First-principles data

TiAlLa3S7 (P63) was studied in DFT (r2SCAN), where its other spins edge below the valence band top equals 1.88 eV and its other spins edge above the conduction band bottom equals 0.26 eV.

AlZn2Cu (Pmmn) was studied in DFT (r2SCAN), where its elastic constant (C44) equals 72.1 GPa, its elastic constant (C55) equals 62.6 GPa and its elastic constant (C66) equals 59.3 GPa.

LaCo3 (R-3m) was studied in DFT (r2SCAN), where its formation energy equals -0.04 eV/atom.

ReFr2Cl6 (Fm-3m) was studied in hybrid DFT (HSE06), where its calculated band gap equals 3.02 eV.